First-principles data

## diamond cubic Si (space group Fd-3m), interstitial N next to interstitial N, charge 0, C2h symmetry, local vibrational mode: the 3rd highest of 8, shared by the defect's N and N
RPBE at r²SCAN's lattice results
harmonic wavenumber (64-site cell, one k-point): 749 cm-1

## hydroxylated (101) face of α-cristobalite SiO$_2$ with 4.9 OH nm⁻² present as single silanols, band of the O-H stretch of weakly hydrogen-bonded OH bonded to Ga and Si (one mode per cell) at the reacting site after the step O-H* + GaMe3 → O-GaMe2* + CH4, cell covering 1.6 square nanometres
PBEsol results
remark: such values missed their lab check in r2SCAN+rVV10; the product may have lower forms
harmonic wavenumber: 3383 cm-1